Calculated properties

| crystal | symmetry | system | functional | remark | result |
|---|---|---|---|---|---|
| o-HfO2 | Pca21, no. 29 | N_{O}, charge +2, spin 1/2, on the O site with 3 Hf at a mean 2.10 Å, about C1 symmetry, nucleus: O with 4 Hf at 2.13 to 2.28 Å, 2.49 Å from the atom with the most spin | PBEsol on HSE06 geometries | the electron may be partly the host's own | ¹⁷O isotropic hyperfine coupling constant -5.17 MHz; anisotropic ¹⁷O hyperfine coupling constant b (A∥ = a + 2b) -3.14 MHz; e²qQ/h for ¹⁷O -1.40 MHz; Voronoi atomic spin population ρ 0.018 electrons |
| θ-Al2O3 | - | V_{O}-V_{Al} pair, charge 0, spin 1/2, on the Al site with 4 O at a mean 1.77 Å and the O site with 3 Al at a mean 1.83 Å, about Cs symmetry, nucleus: O with 2 Al at 1.89 Å, with the most spin | r2SCAN on HSE06 geometries | in a test radical the isotropic part was over 25% off the all-electron value | ¹⁷O isotropic hyperfine coupling constant -102 MHz; anisotropic ¹⁷O hyperfine coupling constant b (A∥ = a + 2b) -128 MHz |